Compound	Theory	Remark	Result
HfSSe on Mo0.5W0.5Te2	r²SCAN+rVV10 with HSE06 band edges	unreliable, as it has next to no gap; this method failed a lab check: barrier for holes	valence-band edge of Mo$_{0.5}$W$_{0.5}$Te$_{2}$ above that of HfSSe 1.18 eV
bilayer with MoTeS on top of PdS$_{2}$	r²SCAN+rVV10 with HSE06 band edges	this method failed a lab check: barrier for holes	valence-band edge of PdS$_{2}$ above that of MoTeS -0.0334 eV
bilayer with ZrSSe on top of HfS$_{2}$	r²SCAN+rVV10 with HSE06 band edges	this method failed a lab check: barrier for holes	valence-band edge of HfS$_{2}$ above that of ZrSSe -0.553 eV
PtSe2 on WSi2N4	r²SCAN+rVV10 with HSE06 band edges	this method failed a lab check: barrier for holes	valence-band edge of WSi$_{2}$N$_{4}$ above that of PtSe$_{2}$ 0.126 eV
bilayer with CdI$_{2}$ on top of HfSSe	r²SCAN+rVV10 with HSE06 band edges	this method failed a lab check: barrier for holes	valence-band edge of HfSSe above that of CdI$_{2}$ 0.481 eV
bilayer with MoSe$_{2}$ on top of HfSeS	r²SCAN+rVV10 with HSE06 band edges	this method failed a lab check: barrier for holes	valence-band edge of HfSeS above that of MoSe$_{2}$ -0.502 eV
bilayer with WSSe on top of ZrSSe	r²SCAN+rVV10 with HSE06 band edges	this method failed a lab check: barrier for holes	valence-band edge of ZrSSe above that of WSSe -1.05 eV
bilayer with WTe$_{2}$ on top of HfS$_{2}$	r²SCAN+rVV10 with HSE06 band edges	unreliable, as it has next to no gap; this method failed a lab check: barrier for holes	valence-band edge of HfS$_{2}$ above that of WTe$_{2}$ -2.02 eV